First-principles data

[r²SCAN+rVV10] BaSrBiInS5 (Cmc21): density = 5.02 g/cm³, energy above competing phases = 2 meV/atom, cohesive energy = 4.24 eV/atom